{"compound": "alpha-quartz SiO2", "space_group": "P3_221, No. 154", "system": "point defect Cu(Si), charge -2, spin 1/2, about C2 symmetry, nucleus: Si with 4 O at 1.56 to 1.65 Å, 3.12 Å from the atom with the most spin, mean of 2 alike", "method": "DD-PBE0 on HSE06 geometries", "remark": "the isotropic part lacks core polarization", "²⁹Si isotropic hyperfine coupling constant [MHz]": -2.85, "²⁹Si anisotropic HFCC A_aniso (A∥ = A_iso + 2A_aniso) [MHz]": -0.55}
{"compound": "low-density amorphous InGaZnO4 (5.24 g/cm³)", "system": "O atom (neighbours Ga at 1.85 Å (which has 4 O), Zn at 1.94 Å (4 O), In at 2.15 Å (4 O); 2.47 Å from the defect) at an O vacancy (charge +2; the missing O was bonded to 1 In, 1 Ga and 1 Zn; nearest metals In at 2.3 Å, Zn at 2.4 Å, Ga at 2.8 Å, In at 3.1 Å and Ga at 3.4 Å)", "method": "LAK with a full core hole on r2SCAN geometries", "remark": "such values missed their lab check; a learned potential made the glass", "O K-edge XAS onset shift vs. the same atom in the defect-free structure [eV]": -0.09, "O K-edge XAS centroid shift vs. the same atom in the defect-free structure [eV]": -0.10}
{"compound": "decomposition of adsorbed Zn(C2H5)2F to adsorbed Zn(C2H5)F and adsorbed C2H5 on the Rh(111) surface", "method": "harmonic transition-state theory on RPBE//rev-vdW-DF2", "remark": "no saddle, as the path falls straight to the products; a reactant or product has no intact minimum; further bonds break past the saddle", "log10 of the reverse rate constant in s⁻¹ at 300 °C, per site at unit coverages": 3.7}
{"compound": "Ti2N", "space_group": "P4_2/mnm, No. 136", "system": "Ru diffusion via vacancies, substituting for Ti, as a complex with a vacant Ti site", "method": "RPBE on r2SCAN geometries", "remark": "not checked against measurements; activation energies built on it missed their lab check", "migration barrier in all three dimensions [eV]": 2.60, "E_saddle,max (solute hops) − E_min (solute–vacancy pair) [eV]": 2.60}
{"compound": "[Fe(CN)4(H2O)2]²⁻ dissolved in water", "system": "octahedral, singlet, ligand bound by 4 C; ligand, in any protonation state: cyanide", "method": "ωB97M-V/SMD//B3LYP-D4 with 12 explicit outer waters", "remark": "a species may have a lower form", "total intrinsic atomic orbital (IAO) charge on the outer waters [e]": -0.27}
{"compound": "H interstitial at the interface of coherently strained Si0.75Ge0.25 on Si(001)", "system": "distance from interface 1 4.1 Å into Si0.75Ge0.25, charge +1 structure bonded to 1 Ge + 1 Si, charge -1 structure bonded to 1 Si", "method": "HSE06 hybrid DFT", "remark": "one site in one model; this method missed its lab check", "effective U for charge state 0 [eV]": -0.42}
{"compound": "gaseous Si(NEt2)2", "system": "name: bis(diethylamido)silicon", "method": "PBE0-D3(BJ)//ωB97X-D3(BJ)", "remark": "not checked against measurements", "vertical IP [eV]": 7.26, "IP_ad [eV]": 6.93}
{"compound": "zinc-blende GaAs", "space_group": "F-43m", "system": "interstitial H, charge +1, no free-carrier scattering, 1e20 defects/cm³", "method": "HSE06 (partly with r2SCAN force constants) + T-matrix and Boltzmann transport", "remark": "the same calculation in r2SCAN missed its lab check on dopants that give free carriers; the defect's scattering is probably a little low; from a small supercell, whose images affect the defect strongly; rough, as an atom is too loosely held to be harmonic", "phonon heat conductivity at a temperature of 200 K [W/m-K]": 39.2, "phonon heat conductivity at a temperature of 400 K [W/m-K]": 22.0, "phonon heat conductivity at a temperature of 600 K [W/m-K]": 15.3}
{"compound": "amorphous phase of In-Ga-Zn-O with 4:2:3 cation stoichiometry", "system": "Zn atom (neighbours O at 1.94, 1.96, 1.97 and 1.99 Å; nearest metal In at 3.07 Å; 2.01 Å from the defect) at an O vacancy (charge +2; the missing O was bonded to 1 Ga and 2 Zn; nearest metals Zn at 2.0 Å, Ga at 2.1 Å, Zn at 2.3 Å, In at 3.5 Å and Ga at 3.6 Å)", "method": "r2SCAN ΔSCF", "remark": "not checked against measurements; a learned potential made the glass; without the cell's charged background, about 0.2 eV higher per unit of positive charge", "Zn 2p core-level shift (CLS) from the mean Zn binding energy in the pristine film [eV]": 0.16}
{"compound": "gaseous AsMe2", "system": "name: dimethylarsenic", "method": "ωB97M-V without VV10//ωB97X-D3(BJ)", "magnitude of the dipole moment [D]": 1.03}
{"compound": "BN", "space_group": "F-43m", "system": "C on N's site next to interstitial H, in its lowest form at each charge", "method": "HSE06 hybrid DFT", "remark": "the pair may not be bound; not checked against measurements", "(0/2-) transition level above the valence band [eV]": 5.45, "rate of change with pressure of ET − EV for the (0/-2) level [meV/GPa]": 11, "pressure coefficient of EC − ε(0/-2) [meV/GPa]": -7}
{"compound": "dissociation of gas-phase SiH(OH)2⁺ into Si(OH)2⁺ and H", "method": "ωB97M-V//ωB97X-D3(BJ)", "remark": "not checked against measurements", "0 K dissociation energy [eV]": 3.96}